Formula & Space group & Case & Method & Cell length a [Å] & c [Å] & Average nearest-neighbor distance at the 12-coordinate dopant site [Å] & Volume change per atom [%] \\
\hline
PdAu₂In & I4̄m2 & Zn_In defect, substituted fraction x = 1/8 & r2SCAN & 4.125 & 8.119 & 2.859 & -1.124 \\